compound; symmetry; system; method; remark; magnetic moment [μ_B/atom]; experiment
Fe1 Pd3; I4/mmm, No. 139; -; DFT-LDA; -; 0.98; Fe1 Pd3 (Cu3Au type, Pm-3m): saturation moment per atom = 1 μB (approximate value)
Co2 Ga1 Ir2 Mn2 Si1; P4̄m2, No. 115; +1.5% biaxial strain parallel to (001); hybrid DFT (HSE06); -; 1.25; -
Se6 Tl1 U2; Immm, No. 71; +1.2% biaxial strain parallel to (001); DFT (PBEsol); doubtful: the k-mesh, or the interpolation on it, may be too coarse; 0.39; -
Fe2 Mn4 Pb1 Sn1; P4̄m2, No. 115; -; OFR2; "not the ground state; doubtful: the cells may be in different spin or electronic states, so their differences needn't come from the stated change"; 1.95; -
Co1 Fe4 Se8; C2/m, No. 12; -; DFT (PBEsol); -; 0.18; -
Al3 Mn1 Ni2 Y3; P6̄2m, No. 189; parallel (FM) spin order; DFT (r2SCAN); -; 0.39; -
AgNiF4; P21/c; spins up-up-down-down; PBEsol+U; -; 0.00; -
B1 Co6 Sn2; P6̄2m, No. 189; at the lattice parameters of Co₆BGe₂; MVS; -; 0.75; -